When a gain peak (mostly the Si-O stretch of O bonded to Al and Si) in the infrared difference spectrum (after less before, reacting groups only, field normal to the surface, 20 cm-1 line width) of the step O-H* + SiMe3(NMe2) → O-SiMe3* + HNMe2 on a-Al2O3 with 7.2 surface OH sites per nm² (1.1 nm² cell) is calculated with r2SCAN+rVV10 (remark: not checked against measurements; one small patch, and a learned potential made the glass; the product may have lower forms), the infrared intensity gained (per cell, as that of one line of the same height) is 160 km/mol.
We ran r2SCAN+rVV10 on a gain peak (mostly the Si-H stretch of SiH3 bonded to N; the higher in wavenumber of 2 such) in the infrared difference spectrum (after less before, reacting groups only, field normal to the surface, 20 cm-1 line width) of the step N-H* + SiH3(NiPr2) → N-SiH3* + HNiPr2 on β-Si3N4(0001) functionalized with NH2 at 6.0/nm² and NH at 6.0/nm² (1.5 nm² cell) (remark: not checked against measurements; the product may have lower forms) and found that its infrared intensity gained (per cell, as that of one line of the same height) is 53 km/mol.
We ran r2SCAN+rVV10 on a gain peak (mostly the scissor of BH2 bonded to two Ge) in the infrared difference spectrum (after less before, reacting groups only, field normal to the surface, 20 cm-1 line width) of the step BH3(g) + H* → BH2* + H2(g) (at a surface Ge atom next to Ge) on hydrogen-covered 2×1 silicon (001) surface (2.4 nm² cell) (remark: not checked against measurements; this method's intensities are noisy on Si and Ge, and weak ones by twofold or more; the product may have lower forms) and found that its infrared intensity gained (per cell, as that of one line of the same height) is 9.2 km/mol.
When a gain peak (mostly the O-H stretch of weakly hydrogen-bonded OH bonded to Si; the higher in wavenumber of 2 such) in the infrared difference spectrum (after less before, reacting groups only, field normal to the surface, 20 cm-1 line width) of the step O-H* + Si(nPr)Cl3 → O-Si(nPr)Cl2* + HCl on hydroxylated α-cristobalite SiO2(101) (single silanols, 4.9 OH/nm²) (1.6 nm² cell) is calculated with r2SCAN+rVV10 (remark: not checked against measurements; the product may have lower forms), the infrared intensity gained (per cell, as that of one line of the same height) is 48 km/mol.
When a gain peak (mostly the symmetric C-H stretch of CH3 bonded to N) in the infrared difference spectrum (after less before, reacting groups only, field normal to the surface, 20 cm-1 line width) of the step SiMe3(NMe2) → SiMe3* + NMe2* on (-111)-oriented monoclinic HfO2 with a bare surface (1.3 nm² cell) is calculated with r2SCAN+rVV10 (remark: not checked against measurements; the product may have lower forms), the infrared intensity gained (per cell, as that of one line of the same height) is 13 km/mol.